HSEsol gives AgSb [P2_1/m, #11] a mean density of states in a window of roughly ±0.4 eV centred on E_F of 0.361 states/eV per atom. r²SCAN+D3(BJ)-ATM predicts that Ti3Nb3Si4 [Amm2] has a mean density of states in a window of roughly ±0.4 eV centred on E_F of 0.367 states/eV per atom. DFT (r2SCAN) gives Zr3Hf2Sb3 [P6_3/mcm, #193] a mean density of states in a window of roughly ±0.4 eV centred on E_F of 0.790 states/eV per atom. r²SCAN+SOC gives Ag substituting for Mo in Mo2GaC MAX phase [P63/mmc] (25% Ag) a mean density of states in a window of roughly ±0.4 eV centred on E_F of 0.569 states/eV per atom. DFT-PBEsol predicts that ZnRu2Cr [P4/mmm, #123] has a mean density of states in a window of roughly ±0.4 eV centred on E_F of 0.878 states/eV per atom. DFT-PBEsol gives Cl substituting for C in Ti6CSb2 [P-62m] (1 in 6) a mean density of states in a window of roughly ±0.4 eV centred on E_F of 0.905 states/eV per atom. DFT (r2SCAN) gives Te substituting for P in MgNiP [P63/mmc] (1 in 8) a mean density of states in a window of roughly ±0.4 eV centred on E_F of 0.429 states/eV per atom. hybrid DFT (HSE06) gives Ba2C2Br [C2/c, #15] (remark: doubtful: the average over energy may be far from the value at the Fermi level itself, and can even change the other way) a mean density of states in a window of roughly ±0.4 eV centred on E_F of 0.327 states/eV per atom.